## hydroxylated α-cristobalite SiO2(101) (single silanols, 4.9 OH/nm²), band of the Si-O stretch of OH bonded to Si (mixed with the motion of the slab's own bonds; bend of OH bonded to Si; one mode per cell) at the reacting site before the step O-HfCl3* + N2H4 → O-HfCl2(NHNH2)* + HCl (earlier: HfCl4 binds at O-H and loses Cl as HCl), cell area 1.6 nm²
DFT (PBEsol) results
remark: not checked against measurements
per-cell infrared absorption intensity for light polarized normal to the surface: 2.7 km/mol

## freestanding (-101)-oriented monoclinic Hf0.5Zr0.5O2 (P21/c) thin film with a thickness of 8 cation layers, alternating Hf and Zr planes, 1×2 supercell, clean surfaces
r2SCAN+rVV10 results
remark: not checked against measurements
mean bond length in cation plane 1 from each surface, averaged over both sides: 2.036 Å
mean bond length in cation plane 2 from each surface, averaged over both sides: 2.132 Å
mean bond length in cation plane 3 from each surface, averaged over both sides: 2.154 Å
mean bond length in cation plane 4 from each surface, averaged over both sides: 2.132 Å

## Pd5Ca (space group P6/mmm, hexagonal)
r2SCAN + Boltzmann transport results
remark: this method missed its lab check
ρ_a(673 K), phonon-limited: 49.9 micro-ohm cm
electron-phonon resistivity at 673 K along [001]: 38.2 micro-ohm cm
orientationally averaged phonon-limited resistivity at 673 K: 45.3 micro-ohm cm

## (OH + H)/Si(100)-(2×1) (one pair per dimer, all OH on one side of the row), C atom (in C2H4O; bonded to H, O and C, and to Si of the surface) of reacted MeCHO (inserted into a surface Si-Si bond), adsorption density 0.85 nm⁻²
PBEsol ΔSCF on r2SCAN+rVV10 geometries results
remark: not checked against measurements; other products may be lower
core-level C 1s binding-energy shift (relative to C bonded to H, O and C in gaseous MeCHO): -3.79 eV

## N on O's site in amorphous In2O3, at an O site originally bonded to In at 2.09 Å, In at 2.14 Å, In at 2.21 Å, In at 2.27 Å
HSE06 hybrid DFT results
remark: a learned potential made the glass; not checked against measurements, and a related check on crystals missed; the RPA puts such levels lower in energy; one site in one model
(-1/+1) level's depth below the conduction band minimum: 0.31 eV

## gaseous RhH2F, name: fluorodihydridorhodium
ωB97M-V//ωB97X-D3(BJ) results
remark: a species has a lower, rearranged form
lowest-energy spin multiplicity: 1

## polycrystalline RuAl (CsCl structure) interconnect line with a 0.5 nm insulating liner, aspect ratio of 2, T = 295 K, totally diffuse walls, grain length matching line width
r2SCAN + a Boltzmann-Landauer line model results
remark: not checked against measurements; some of the line model's inputs missed their lab checks; the comparison may favor copper; the grain boundaries' resistance may not be converged; a grain boundary is taken without spin, though a magnetic state lies lower; another form of a grain boundary would change it
resistance normalised to a Cu line with a 2 nm liner, 10 nm wide trench: 1.46
resistance normalised to a Cu line with a 2 nm liner, 20 nm wide trench: 2.38
resistance normalised to a Cu line with a 2 nm liner, 50 nm wide trench: 3.18

## In-Ga-Zn oxide (amorphous, 4:1:1 metal atomic ratio), O atom (bonded to 3 In and 1 Zn at 2.07 to 2.34 Å), defect-free, melt-quenched sample 4
r2SCAN with semicore states results
remark: such values missed their lab check; a learned potential made the glass; the sign means little, as η is near 1
¹⁷O quadrupolar coupling constant C_Q: 3.60 MHz

## formation of MoN* and HCl* from MoNCl* and H* on the (001) facet of β-Mo2N terminated by both molybdenum and nitrogen
harmonic transition-state theory on optB88-vdW//rev-vdW-DF2 results
remark: the same calculation in rev-vdW-DF2 missed its lab check on barriers; probably too high; only an estimate, as no saddle converged
lg(k_f/s⁻¹) at 200 °C, site-normalised, unit coverages: -29.6
lg(k_f/s⁻¹) at 300 °C, site-normalised, unit coverages: -21.9
lg(k_f/s⁻¹) at 400 °C, site-normalised, unit coverages: -16.5
common logarithm of the rate constant of the back reaction in s⁻¹ per site, at 300 °C and unit coverages: -0.5

## CoSi2(111) without adsorbates, its outer trilayer consisting of one Co plane between two Si planes, Si atom (bonded to 3 H and N) of intact adsorbed SiH3(NEt2), adsorption density 0.91 nm⁻²
PBEsol ΔSCF on r2SCAN+rVV10 geometries results
remark: its lab check passed, but had no case like this; at best metastable, as a reacted form is lower
Si 2p3/2 BE (vs. E_F, one-point calibration to experiment): 101.10 eV
Si 2p3/2 core-level shift with respect to the substrate line: 1.53 eV

## zinc blende GaAs (space group F-43m, cubic), B_As, q = -2, without phonon-carrier scattering
PBEsol (partly with r2SCAN force constants) + T-matrix and Boltzmann transport results
remark: the same calculation in r2SCAN missed its lab check on dopants that give free carriers; the defect's scattering is probably a little low
lattice contribution to the thermal conductivity at 300 K with 1 × 10¹⁷ defects per cm³: 35.9 W/m·K
lattice component of the thermal conductivity at 300 K with 1 × 10¹⁸ defects per cm³: 35.8 W/m·K
k_L (300 K, defect conc. 1e19 cm⁻³): 34.5 W/m·K
lattice thermal conductivity at 300 K for a defect concentration of 1 × 10²⁰ cm⁻³: 27.6 W/m·K
phonon thermal conductivity at 300 K and a defect density of 1 × 10²¹ cm⁻³: 14.3 W/m·K

## reaction Al(CH3CH(CH2)CH3)(acac)* → Al(acac)* + CH3CH(CH2)CH3* on Al-terminated θ-CuAl2(001), acac: acetylacetonate
optB88-vdW//rev-vdW-DF2 results
remark: the same calculation in rev-vdW-DF2 missed its lab check
energy barrier for the surface reaction from the adsorbed initial state: 1.54 eV

## InGaZnO4 in a low-density amorphous state at 5.53 g/cm³, O atom (bonded to 2 In and 1 Ga; 2.90 Å from the defect) at interstitial H (charge -1; as H on metal; nearest metals Ga at 1.5 Å, Ga at 2.5 Å, Zn at 2.8 Å, Ga at 3.3 Å and Ga at 3.4 Å)
HSE06 on r2SCAN geometries results
remark: such values missed their lab check; a learned potential made the glass; usually not the lowest form at this charge; includes a lasting rearrangement of the glass
¹⁷O quadrupolar coupling constant C_Q: 4.69 MHz

## In-Ga-Zn oxide (amorphous, 2:1:2 metal atomic ratio), Zn atom (bonded to 5 O at 1.95 to 2.31 Å), defect-free, melt-quenched sample 2
HSE06 on r2SCAN geometries results
remark: such values missed their lab check; a learned potential made the glass
⁶⁷Zn C_Q: -20.6 MHz

## amorphous In-Ga-Zn oxide (In:Ga:Zn = 1:3:2), O atom (bonded to 1 In, 1 Ga and 1 Zn; 3.57 Å from the defect) at interstitial H (charge -1; as H on metal; nearest metals Zn at 1.7 Å, Zn at 2.1 Å, Ga at 2.5 Å, In at 3.2 Å and Zn at 3.4 Å)
r2SCAN meta-GGA results
remark: such values missed their lab check; a learned potential made the glass; usually not the lowest form at this charge
¹⁷O quadrupolar coupling constant C_Q: 5.05 MHz
EFG asymmetry parameter η: 0.35

## amorphous In-Ga-Zn oxide (In:Ga:Zn = 5:1:6), In atom (bonded to 4 O; 3.27 Å from the defect) at interstitial H (charge +1; as a hydroxyl; nearest metals Zn at 2.4 Å, Zn at 2.6 Å, In at 2.7 Å, In at 2.9 Å and Zn at 3.0 Å)
r2SCAN meta-GGA results
remark: such values missed their lab check, which had only other elements; a learned potential made the glass
nuclear quadrupole interaction constant C_Q(¹¹⁵In): -167 MHz
EFG asymmetry parameter η: 0.32

## zinc-blende GaP (space group F-43m), W on Ga's site, in its lowest form at each charge
HSE06 hybrid DFT results
remark: not checked against measurements
minimum principal component of the elastic dipole tensor for q = 0 (positive = expansive): 0.8 eV
P_2 (q = 0), elastic dipole tensor eigenvalue with P_1 ≤ P_2 ≤ P_3 (positive for expansion): 0.8 eV
largest eigenvalue of the defect force-dipole tensor at charge 0 (positive when the defect expands the lattice): 2.2 eV

## surface-bound MoOCl2 on silicon-terminated Mo3Si(110)
detailed balance with unit sticking on r2SCAN+rVV10//rev-vdW-DF2 results
remark: the same calculation in rev-vdW-DF2 missed its lab check on binding energies; some starts fell apart, so it may be short-lived
log10(k_d/s⁻¹) for desorption at 200 °C: -20.5
log10(k_d/s⁻¹) for desorption at 300 °C: -13.6
log10(k_d/s⁻¹) for desorption at 400 °C: -8.9

## HfCp(NMe2)3 adsorbed on bare MgO(100), molecularly adsorbed at 0.71 per nm²
r2SCAN+rVV10 results
surface preparation energy (distortion to the adsorption geometry): 0.17 eV
ΔE_def of the adsorbate: 0.77 eV
interaction energy of the deformed adsorbate and surface: -1.88 eV
ΔE_c,nl on adsorption (nonlocal dispersion term): -0.82 eV

## gaseous P(OH)2, name: dihydroxophosphorus
ωB97M-V//ωB97X-D3(BJ) results
remark: a ground state's spin is unsure
P 3p AO contribution to the excess-electron MO (fragmented anion): 74 %
O 2p AO contribution to the excess-electron MO (fragmented anion): 23 %
RMS orbital radius r_rms of the additional electron in the fragmented negative ion: 1.7 Å

## one Ta adatom on free-standing monolayer 1H-MoS2 with a 21.8° pentagon-heptagon tilt boundary containing Mo-Mo bonds
r2SCAN+rVV10 results
remark: not checked against measurements; leaving the opening costs more
cross-layer diffusion barrier starting at the landing site: 0.97 eV
permeation barrier across the sheet, referenced to the lowest-energy site: 1.13 eV

## gaseous InMe(OtBu)⁺, cation of: (tert-butoxo)(methyl)indium
ωB97M-V//ωB97X-D3(BJ) results
lowest-energy spin multiplicity: 1

## Y in place of Zr paired with a vacancy of O at the 180° domain wall on (100) in polar orthorhombic (Pca21) ZrO2, with the tetragonal pattern reversed and the polar layers in register, charge +1, defect at (0, 0, 0) and (0.25, -0.25, 0.25) of the non-polar parent's cell, 3-fold O site, one defect per 51 Å² of wall, wall moving with oxygen crossing the cation plane
r2SCAN on r2SCAN+rVV10 geometries results
remark: not checked against measurements
domain-wall motion barrier without the defect, for the same wall area: 0.071 eV

## the reaction CH2* → CH* + H* on Si-terminated MnP-type RhSi(011) (axes b < a < c)
harmonic transition-state theory on RPBE//rev-vdW-DF2 results
base-10 logarithm of the forward reaction rate constant in s⁻¹ at 200 °C: -0.9
base-10 logarithm of the forward reaction rate constant in s⁻¹ at 300 °C: 1.6
base-10 logarithm of the forward reaction rate constant in s⁻¹ at 400 °C: 3.3
common logarithm of the rate constant of the back reaction in s⁻¹ per site, at 300 °C and unit coverages: 7.0

## adlayer of atomic N on N-terminated ε-TaN(10-11), surface cell area 1.12 nm²
optB88-vdW//rev-vdW-DF2 results
remark: not checked against measurements
mean energy of formation per adsorbate from N2(g) at 0.9 per nm²: -1.63 eV
mean energy of formation per adsorbate from N2(g) at 3.6 per nm²: -1.55 eV
mean energy of formation per adsorbate from N2(g) at 4.5 per nm²: -1.22 eV

## coordination change in water from six-coordinate octahedral [GeF3(OH)(H2O)2] to five-coordinate trigonal bipyramidal [GeF3(OH)(H2O)] (both in the singlet state), liquid water as the balancing species
LC-ωPBE-D3(BJ)/SMD//B3LYP-D4 with no outer waters results
remark: not checked against measurements
standard ΔG at 25 °C: -0.8 kJ/mol

## Ga vacancy near the interface of Al2O3 on GaN(0001), 3.4 Å into GaN from interface 1, Ga-polarity (0001) face of GaN touching Al2O3, 4 bonds to N
r2SCAN meta-GGA results
remark: one site in one model; the same calculation in HSE06 missed its lab check
Hubbard U of the defect level, U_eff, with q = -1 as the middle charge state: 0.27 eV

## gas-phase dissociation SiH2(NHtBu)2 → SiH2(NHtBu) + NHtBu
B2GP-PLYP-D3(BJ)//ωB97X-D3(BJ) results
remark: not checked against measurements
dissociation energy at 0 K: 4.27 eV

## the reaction Ti(N(CH3)2)2(Cp)* → Ti(N(CH3)2)(Cp)* + N(CH3)2* on N/Ti-terminated TiN(100)
rev-vdW-DF2 results
remark: this method missed its lab check
energy barrier for the surface reaction from the adsorbed initial state: 1.32 eV

## the Σ13 (431)[-111] symmetric tilt grain boundary in diamond-cubic Ge
r2SCAN meta-GGA results
remark: from thin grains and few k-points, so it can be tenths of an eV off
calculated E_gap: 0.52 eV

## clean W(100), one impact of a neutral 8 eV He atom, perpendicular impact on a slab at 0 K, lateral offsets of 1.16 and 1.63 Å from two uppermost W atoms, depth positive below the highest host atom and negative above
r2SCAN molecular dynamics results
remark: one trajectory, not a mean
depth of the impinging particle after 0.7 fs of simulation time: -3.32 Å
depth of the impinging particle after 4 fs of simulation time: -2.67 Å
depth of the impinging particle after 7.4 fs of simulation time: -2.02 Å
depth of the impinging particle after 10.9 fs of simulation time: -1.38 Å
depth of the impinging particle after 15.9 fs of simulation time: -0.66 Å
depth of the impinging particle after 21.1 fs of simulation time: -0.52 Å

## amorphous In-Ga oxide (In:Ga = 1:2), O atom (bonded to 2 In and 1 Ga; to 2 In and 2 Ga without the defect; 3.52 Å from the defect) at an O vacancy holding one H (charge -1; as H on metal; the missing O was bonded to 4 In; nearest metals In at 2.0 Å, In at 2.1 Å, In at 2.2 Å, In at 2.8 Å and Ga at 3.3 Å)
LAK on r2SCAN geometries results
remark: such values missed their lab check; a learned potential made the glass; metals trap two of the electrons, and in HSE06 such forms are almost never as stable as charge +1
¹⁷O quadrupolar coupling constant C_Q: 4.61 MHz